When ordered CdS<sub>0.6</sub>Se<sub>0.2</sub>Te<sub>0.2</sub> (space group No. 44) is calculated with Stillinger-Weber (force field), the lowest optical phonon frequency at Γ (imaginary shown as negative) is 54.11 cm-1.
When MgNbIrZn (space group No. 216) is calculated with HSE06, the lowest optical phonon frequency at Γ (imaginary shown as negative) is 113.3 cm-1.
We ran HSE06 on In<sub>2</sub>S<sub>2</sub>Se (space group No. 71) (using the Sc<sub>2</sub>S<sub>2</sub>Se cell parameters) and found that its lowest optical phonon frequency at Γ (imaginary shown as negative) is -38.60 cm-1.
When CaMgSe<sub>2</sub> (space group No. 160) is calculated with PBEsol, the lowest optical phonon frequency at Γ (imaginary shown as negative) is 104.0 cm-1, the direction-averaged optical dielectric constant is 6.337, the static refractive index n(0) averaged over directions is 2.517 and the optical birefringence (extraordinary minus ordinary) is 0.098.
We ran MACE-MPA-0 (machine-learned potential) on Hf<sub>3</sub>ZrTi<sub>2</sub>N<sub>6</sub> (space group No. 187) and found that its lowest optical phonon frequency at Γ (imaginary shown as negative) is 67.98 cm-1.
When Sr2SnO4 (space group Cmce) (-2% biaxial strain in the (100) plane) is calculated with rigid-ion Morse (force field) (remark: doubtful), the lowest optical phonon frequency at Γ (imaginary shown as negative) is 84.24 cm-1.
We ran PBEsol on KNa2Bi (space group Fm-3m) and found that its lowest optical phonon frequency at Γ (imaginary shown as negative) is 81.39 cm-1.
When GeSi6C (space group P3m1) (on the lattice of SnSi6C) is calculated with r2SCAN, the lowest optical phonon frequency at Γ (imaginary shown as negative) is 80.90 cm-1.
When zirconium germanate (space group No. 12) is calculated with SevenNet-0 (machine-learned potential), the lowest optical phonon frequency at Γ (imaginary shown as negative) is 81.43 cm-1.
When zincblende Si<sub>0.5</sub>Ge<sub>0.5</sub> (space group No. 216) (biaxially strained by +2.4% in the (110) plane) is calculated with Tersoff (force field), the lowest optical phonon frequency at Γ (imaginary shown as negative) is 418.5 cm-1.
We ran PBEsol on Ga<sub>3</sub>BP<sub>4</sub> (space group No. 38) and found that its lowest optical phonon frequency at Γ (imaginary shown as negative) is 75.43 cm-1.
When Ga2O3 (β, C2/m) is measured, the thermal conductivity is 21 W/(m K) and the thermal conductivity is 0.2 W/(cm K), or 20 W/(m K). We ran PBEsol on alpha-gallium oxide (space group No. 167) and found that its lowest optical phonon frequency at Γ (imaginary shown as negative) is 150.8 cm-1, its Tr(κ<sub>L</sub>)/3 at 300 K is 14.38 W/mK, its κ<sub>ph</sub>(300 K) perpendicular to the c axis is 13.54 W/mK, its lattice thermal conductivity κ<sub>L</sub> along c at 300 K is 16.06 W/mK and its lattice thermal conductivity (κ<sub>xx</sub> + κ<sub>yy</sub> + κ<sub>zz</sub>)/3 at 300 K with one isotope per element is 14.50 W/mK.
We ran MACE-MPA-0 (machine-learned potential) on MgAg<sub>2</sub>SnTe<sub>4</sub> (space group No. 82) (uniaxial strain ∥ [100]: +2.4%, transverse dimensions constant) and found that its lowest optical phonon frequency at Γ (imaginary shown as negative) is 32.24 cm-1.
We ran r2SCAN on Cd<sub>3</sub>SnS<sub>2</sub>Se<sub>2</sub> (space group No. 65) (using the Pb<sub>3</sub>SnS<sub>2</sub>Se<sub>2</sub> cell parameters) and found that its lowest optical phonon frequency at Γ (imaginary shown as negative) is -120.9 cm-1.
When Ga2GeS (space group I-42d) (at 4 GPa) is calculated with r2SCAN, the lowest optical phonon frequency at Γ (imaginary shown as negative) is 74.85 cm-1.
We ran MACE-MPA-0 (machine-learned potential) on titanium arsenide (space group No. 187) (biaxially strained by -2% in the (0001) plane) and found that its lowest optical phonon frequency at Γ (imaginary shown as negative) is 210.6 cm-1.